DFT results

r2SCAN predicts that an O atom (bonded to 2 In, 1 Ga and 1 Zn; 2.76 Å from the defect) at an O vacancy holding one H (charge +1; as H on metal; the missing O was bonded to 2 Ga and 1 Zn; nearest metals Ga at 1.8 Å, Zn at 2.0 Å, Ga at 2.8 Å, In at 2.9 Å and In at 3.4 Å) in amorphous InGaZnO4 (remark: not checked against measurements; a learned potential made the glass; includes a lasting rearrangement of the glass; without the cell's charged background, about 0.2 eV higher per unit of positive charge; with the core hole its sign may differ) has an O 1s binding energy shift in the initial-state approximation, relative to the O mean in the pristine film of 0.59 eV and an initial-state O 1s core-level binding energy shift relative to the same atom in the defect-free structure of 0.06 eV.